{"formula": "zinc-blende GeSi", "case": "Se substitutional on Ge (SeGe)", "xc": "DD-RSH-CAM", "remark": "a further charge may be stable", "max. stable charge state q [e]": 2, "q_min (lowest stable charge state) [e]": 0.00}
{"formula": "GeSi3", "sg": "P-4m2", "case": "Mo substitutional on Si (MoSi), an ordered alloy, on the 1c site with 4 Si neighbours at a mean 2.36 Å", "xc": "r2SCAN with HSE06 band edges", "remark": "a charge may not be stable; this method missed its lab check", "max. stable charge state q [e]": 0.00, "q_min (lowest stable charge state) [e]": -1}
{"formula": "3C-CSi", "sg": "F-43m", "case": "Ca substitutional on C (CaC)", "xc": "HSE06", "max. stable charge state q [e]": 4, "q_min (lowest stable charge state) [e]": 0.00}
{"formula": "AlSb", "case": "Na substitutional on Al (NaAl)", "xc": "HSE06", "remark": "a further charge may be stable", "max. stable charge state q [e]": 0.00, "q_min (lowest stable charge state) [e]": -2}
{"formula": "zinc-blende GaP", "sg": "F-43m", "case": "Hf on Ga's site", "xc": "HSE06", "remark": "this method missed its lab check", "max. stable charge state q [e]": 1, "q_min (lowest stable charge state) [e]": -1}
{"formula": "zinc-blende AlAs", "sg": "F-43m", "case": "interstitial O", "xc": "HSE06", "remark": "a further charge may be stable; a lower state may be missing; this method missed its lab check", "max. stable charge state q [e]": 0.00, "q_min (lowest stable charge state) [e]": -2}
{"formula": "N on Se's site beside N on Se's site in the same plane in free-standing monolayer 2H-WSe2", "xc": "HSE06", "upper limit of the stable charge-state range [e]": 0.00, "q_min (stable charge states) [e]": -2}
{"formula": "C", "sg": "Fd-3m", "case": "substitutional Se atom (SeC)", "xc": "r2SCAN with HSE06 band edges", "max. stable charge state q [e]": 2, "q_min (lowest stable charge state) [e]": -1}
{"formula": "Al7InN8", "sg": "Cm", "case": "P substitutional on Al (PAl), an ordered alloy, on the 2a site with 4 N neighbours at a mean 1.91 Å", "xc": "r2SCAN with HSE06 band edges", "remark": "a further charge may be stable", "max. stable charge state q [e]": 2, "q_min (lowest stable charge state) [e]": 0.00}
{"formula": "GaAl7N8", "sg": "Cm", "case": "As on N's site, an ordered alloy, on the 2a site with 3 Al + 1 Ga neighbours at a mean 1.91 Å", "xc": "HSE06", "remark": "a further charge may be stable; a charge may not be stable", "max. stable charge state q [e]": 6}
{"formula": "TeZn", "case": "Na substitutional on Zn (NaZn)", "xc": "HSE06", "remark": "not checked against measurements", "max. stable charge state q [e]": 0.00, "q_min (lowest stable charge state) [e]": -1}
{"formula": "HfZrO4", "sg": "P-1", "case": "W on Hf's site, an ordered alloy", "xc": "r2SCAN with HSE06 band edges", "max. stable charge state q [e]": 2}
{"formula": "CuAu-ordered GaAlAs2", "sg": "P-4m2", "case": "O on As's site, an ordered alloy", "xc": "r2SCAN with HSE06 band edges", "remark": "this method missed its lab check", "max. stable charge state q [e]": 1, "q_min (lowest stable charge state) [e]": -1}
{"formula": "Al7BN8", "sg": "Cm", "case": "Hf substitutional on Al (HfAl), an ordered alloy, on the 4b site with 4 N neighbours at a mean 1.90 Å", "xc": "DD-RSH-CAM", "remark": "a lower state may be missing; this method missed its lab check", "max. stable charge state q [e]": 1}
{"formula": "baddeleyite-type HfO2", "case": "Sc substitutional on Hf (ScHf)", "xc": "HSE06", "remark": "a charge may not be stable; not checked against measurements", "max. stable charge state q [e]": 2}
{"formula": "3R-MoS2", "sg": "R3m", "case": "Cu substitutional on Mo (CuMo)", "xc": "r2SCAN+rVV10 with HSE06 band edges", "remark": "this method missed its lab check", "max. stable charge state q [e]": 0.00, "q_min (lowest stable charge state) [e]": -2}